Calculated properties

* OsRuRh₈ (P2/m), -2% biaxial strain in the (100) plane: GGA-PBEsol atomic volume 13.1 A^3/atom
* Rb₄BeAsP (Cm): DD-RSH-CAM calculated VBM–CBM gap 2.11 eV
* HfPdNiAl (F4̄3m): GGA-PBEsol atomic volume 14.9 A^3/atom
* thallium (Tl) (Im3̄m): LDA K_0 44 GPa [measured: Tl (hcp, P63/mmc): bulk modulus = 35.9 GPa]
* C15 UMn₂: LDA (remark: doubtful: it includes the strain energy of another functional's geometry) formation energy per atom 0.01 eV per atom
* Zr₆RuTeSe (P6̄): LDA average DOS within approximately ±0.2 eV of the Fermi level 0.819 states/eV per atom
* Co₄Ga₃Ge (R3): r²SCAN total magnetic moment per atom 0.40 μB/atom
* UGeSe (I4/mmm): r²SCAN total magnetic moment per atom 0.68 μB/atom
* In₃GaAs₂Sb₂ (Pmm2), +1.5% biaxial strain in the (001) plane: GAM atomic volume 33.6 A^3/atom
* FeCoNi₆ (Cmcm), +0.5% biaxial strain in the (010) plane: PBEsol+DMFT largest paramagnetic-state d-shell local moment at long times 2.552 μB, largest instantaneous d-electron local moment 2.768 μB
* Y₅Zn₃ (P6₃/mcm): HSE average DOS within approximately ±0.4 eV of the Fermi level 1.045 states/eV per atom
* sulfur (S) (C2/c), +0.75% biaxial strain in the (100) plane: vdW-DF-C09 calculated VBM–CBM gap 2.09 eV [measured: unstrained S (Fddd): band gap = 2.65 eV (direct)]
* MnFe₆Ge₆ (P6/mmm), -1% uniaxial strain along [11-20]: PBEsol+DMFT largest paramagnetic-state d-shell local moment at long times 3.636 μB, largest instantaneous d-electron local moment 3.762 μB
* Ti2CrN (R3m): MACE-MPA-0 (machine-learned potential) elastic stiffness c11 -0.66 GPa, elastic stiffness c12 403.1 GPa, elastic stiffness c13 75.03 GPa, elastic stiffness c33 232.8 GPa, elastic stiffness c44 2.08 GPa
* Cs2PbCl4 (C2/m): GGA-PBEsol (remark: without LO-TO splitting) highest Γ-point phonon frequency 198 1/cm
* indium monoxide (InO) (Immm): mBJ hole effective mass (harmonic mean over directions) 0.394 m₀